First-principles data

We ran TASK on r2SCAN geometries on Si-doped InGaZnO4 (R3m, 25% of Ga sites substituted, 3.1×10²¹ cm⁻³) (crystal with Ga and Zn in separate layers, periodic array of neutral dopants, at the undoped r2SCAN lattice, no spin-orbit coupling) (remark: not checked against measurements) and found that its shift of the valence band edge on doping (aligned at the host's cores) is -0.150 eV, its spectral weight kept by the valence band edge is 96 %, its share of the valence band edge on Si is 0.1 %, its shift of the conduction band edge on doping (aligned at the host's cores) is -0.212 eV, its spectral weight kept by the conduction band edge is 97 % and its share of the conduction band edge on Si is 3.3 %. We ran DFT (r2SCAN) on GaAs (F-43m) with Bi on 1.56% of the As sites (3.4×10²⁰ cm⁻³) (periodic array of neutral dopants, at the undoped r2SCAN lattice, no spin-orbit coupling) (remark: not checked against measurements) and found that its shift of the valence band edge on doping (aligned at the host's cores) is 0.048 eV, its spectral weight kept by the valence band edge is 95 %, its share of the valence band edge on Bi is 4.5 %, its shift of the conduction band edge on doping (aligned at the host's cores) is 0.009 eV, its spectral weight kept by the conduction band edge is 98 % and its share of the conduction band edge on Bi is 0.4 %. We ran HSE06 on r2SCAN geometries on SiGe (F-43m) with Bi on 3.12% of the Si sites (7.3×10²⁰ cm⁻³) (ordered alloy, periodic array of neutral dopants, at the undoped r2SCAN lattice, no spin-orbit coupling) (remark: not checked against measurements) and found that its shift of the valence band edge on doping (aligned at the host's cores) is -0.014 eV, its spectral weight kept by the valence band edge is 98 %, its share of the valence band edge on Bi is 3.1 %, its shift of the conduction band edge on doping (aligned at the host's cores) is -0.088 eV, its spectral weight kept by the conduction band edge is 87 % and its share of the conduction band edge on Bi is 5.6 %. When Sn-doped InP (F-43m, 7.3×10²⁰ cm⁻³, 3.7% of In sites substituted) (periodic array of neutral dopants, at the undoped r2SCAN+rVV10 lattice, no spin-orbit coupling) is calculated with TASK on r2SCAN geometries (remark: not checked against measurements; its carriers are neither clearly free nor bound), the shift of the valence band edge on doping (aligned at the host's cores) is -0.032 eV, the spectral weight kept by the valence band edge is 100 % and the share of the valence band edge on Sn is 0.5 %.